First-principles data

According to r2SCAN+rVV10, Ba<sub>2</sub>BiCuS<sub>5</sub> in Cmc2<sub>1</sub>, no. 36 has a DOS at the Fermi level of 0.40 per eV per atom. At the r²SCAN level, Cu<sub>3</sub>SbS<sub>2</sub> in C2/m, no. 12 shows a DOS at the Fermi level of 0.51 per eV per atom. According to r²SCAN, Y3PtZn3Si2 in P-62m has a DOS at the Fermi level of 0.42 per eV per atom. At the r²SCAN level, Ni<sub>3</sub>MnSe<sub>6</sub> in R3, no. 146 shows a DOS at the Fermi level of 0.37 per eV per atom. At the r²SCAN level, TbCuIn in P-62m, no. 189 shows a DOS at the Fermi level of 0.37 per eV per atom. According to r²SCAN, Y<sub>2</sub>Zn<sub>3</sub>Si in Pmc2<sub>1</sub>, no. 26 has a DOS at the Fermi level of 0.27 per eV per atom. At the r²SCAN level, Y<sub>4</sub>GeSiS<sub>2</sub> in I-4m2, no. 119 shows a DOS at the Fermi level of 0.15 per eV per atom. At the r2SCAN+rVV10 level, La<sub>4</sub>ScSb<sub>5</sub> in I4/mmm, no. 139 shows a DOS at the Fermi level of 0.10 per eV per atom. According to r²SCAN, YIr<sub>4</sub>Ga<sub>6</sub> in P-6m2, no. 187 has a DOS at the Fermi level of 0.41 per eV per atom. According to r²SCAN, ScNi<sub>2</sub>Al in P6<sub>3</sub>/mmc, no. 194 has a DOS at the Fermi level of 0.77 per eV per atom. According to r2SCAN+rVV10, YScTe<sub>2</sub> in R-3m, no. 166 has a DOS at the Fermi level of 0.66 per eV per atom. According to r²SCAN, Ba<sub>3</sub>SrRh<sub>2</sub>O<sub>9</sub> in P-3m1, no. 164 has a DOS at the Fermi level of 0.22 per eV per atom. According to r²SCAN, Ta<sub>4</sub>Nb<sub>4</sub>Pt in I4/mmm, no. 139 has a DOS at the Fermi level of 0.72 per eV per atom. At the r²SCAN level, LaPdZn<sub>6</sub> in P4/mmm, no. 123 shows a DOS at the Fermi level of 0.50 per eV per atom. According to r²SCAN, La<sub>2</sub>PtCu<sub>3</sub>As<sub>4</sub> in P-4m2, no. 115 has a DOS at the Fermi level of 0.29 per eV per atom. At the r²SCAN level, ScZrFe<sub>2</sub> in P4/mmm, no. 123 shows a DOS at the Fermi level of 1.13 per eV per atom. According to r²SCAN, Cu<sub>10</sub>Zn in C2/m, no. 12 has a DOS at the Fermi level of 0.28 per eV per atom. At the r²SCAN level, Hf<sub>4</sub>NbRu<sub>5</sub> in P4/mmm, no. 123 shows a DOS at the Fermi level of 0.40 per eV per atom. At the r²SCAN level, CaY2Zn2 in P4/mbm shows a DOS at the Fermi level of 0.84 per eV per atom. According to r²SCAN, Mg<sub>4</sub>Ir<sub>2</sub>GeSi in P-6m2, no. 187 has a DOS at the Fermi level of 0.22 per eV per atom. At the r²SCAN level, Fe5B6 in Cmmm shows a DOS at the Fermi level of 0.47 per eV per atom. According to r²SCAN, MgCo<sub>3</sub>Al<sub>2</sub> in P4/mmm, no. 123 has a DOS at the Fermi level of 0.32 per eV per atom. According to r²SCAN, Ta5Ga13 in Cmmm has a DOS at the Fermi level of 0.26 per eV per atom. According to r2SCAN+U, BiCoRhO<sub>6</sub> in P312, no. 149 has a DOS at the Fermi level of 0.36 per eV per atom. At the r²SCAN level, Ba<sub>2</sub>InSn<sub>3</sub> in Cm, no. 8 shows a DOS at the Fermi level of 0.43 per eV per atom. According to r²SCAN, MoRhPd<sub>4</sub> in P2/m, no. 10 has a DOS at the Fermi level of 0.89 per eV per atom. According to r²SCAN, Ca<sub>2</sub>Pt<sub>4</sub>AlGe<sub>3</sub> in P-4m2, no. 115 has a DOS at the Fermi level of 0.54 per eV per atom. According to r²SCAN, NbCoB in P-62m has a DOS at the Fermi level of 0.34 per eV per atom. According to r2SCAN+rVV10, Tl3Ce3ScS8 in R-3m has a DOS at the Fermi level of 0.99 per eV per atom. According to r²SCAN, L12 DyAl<sub>3</sub> has a DOS at the Fermi level of 0.27 per eV per atom. According to r²SCAN, La2PdGe3 in Fmmm has a DOS at the Fermi level of 0.58 per eV per atom. According to r²SCAN, Sc<sub>2</sub>Rh<sub>5</sub>B<sub>2</sub>As in P4/mbm, no. 127 has a DOS at the Fermi level of 0.24 per eV per atom.